Calculated properties

bare Co(0001) slab, surface Co atom (bonded to 9 Co, and to O and C of the adsorbate; 0.1 Å above the adsorbate-free surface's top heavy atom; one of 2 alike) beside the adsorbed product of the step Ru(dmbd)(CO)3 → Ru(dmbd)(CO)2* + CO* (dmbd = 2,3-dimethylbutadiene), coverage 1.19 per nm²
functional: RPBE ΔSCF on r²SCAN+rVV10 geometries
remark: its lab check passed, but had no case like this; the product may have lower forms; about the mean of a spin-split line
Co 2p3/2 core-level shift with respect to the substrate line: -0.09 eV

gas-phase dissociation Hf(SiMe3)Cl3⁺ → HfCl3⁺ + SiMe3
functional: ωB97M-V//ωB97X-D3(BJ)
remark: not checked against measurements
0 K dissociation energy: 2.55 eV

individual Ru adatom on the TiN(111) slab whose next-layer N sites are saturated with adsorbed NH, unreacted with the surface
functional: DFT-PBEsol
remark: the same calculation in r2SCAN+rVV10 missed its lab check; an idealized termination
−E_ads, relative to the free atom (positive for stable adsorption): 4.45 eV

rocksalt-structured Al0.83Sc0.17N with substitutional Gd at a cation fraction of 2.08%, stress-free, one quasi-random Al39Sc8GdN48 cell
functional: DFT-r2SCAN
remark: not checked against measurements
a-axis lattice parameter: 4.161 Å

an isolated pair of neutral Sb and Te atoms, lowest electronic state found, the interaction energy over the bare nuclei's repulsion
functional: scalar-relativistic r²SCAN
remark: not checked against measurements
φ(r = 0.35 Å): 0.0884
φ(r = 0.4 Å): 0.0707
φ(r = 0.45 Å): 0.0577
φ(r = 0.5 Å): 0.0475
φ(r = 0.6 Å): 0.0322
φ(r = 0.7 Å): 0.0221

gas-phase dissociative electron attachment e⁻ + ZnEt2(OH2) → ZnEt(OH2)⁻ (as loosely held pieces) + C2H5
functional: ωB97M-V//ωB97X-D3(BJ)
remark: not checked against measurements
reaction threshold energy from thermochemistry at 0 K: 1.80 eV

reaction [Si(OH)4] + C2H4O2 ⇌ [Si(C2H3O2)(OH)3] + H2O in aqueous solution, ligand, in any protonation state: acetate
functional: r²SCAN-D4/SMD//B3LYP-D4 with 12 explicit outer waters
remark: not checked against measurements, and ωB97M-V/SMD's mean absolute error on binding constants is 1.8 log units
base-10 logarithm of the equilibrium constant at 25 °C: -3.5

monoclinic hafnium dioxide, V_O-La_Hf associate, charge -2, spin 1/2, on the O site with 3 Hf at a mean 2.08 Å, about C1 symmetry, nucleus: La with 7 O at 2.25 to 3.15 Å, part of the defect, 3.49 Å from the atom with the most spin
functional: r²SCAN on HSE06 geometries
local spin population from Voronoi analysis: 0.024 electrons